First-principles data

transition-state theory on r2SCAN+rVV10 gives the reaction [C5H4N]* + HfI4 → I* + [C5H4N]HfI3* at a full inhibitor layer of pyridine (bound by pyridine → C5H4N* + ½ H2; 4.7 per nm²), less one molecule per cell, on clean W(110) (1.48 nm² supercell, gas pressure 10 Pa) (remark: not checked against measurements; from a constrained structure, not a true saddle; the top may be a constrained point on the way into the layer; with estimated vibrations) a log10 of the net rate per site in s⁻¹, ignoring competing reactions (150 °C) of 1.3, a log10 of the net rate per site in s⁻¹, ignoring competing reactions (250 °C) of 0.7 and a log10 of the net rate per site in s⁻¹, ignoring competing reactions (350 °C) of 0.1.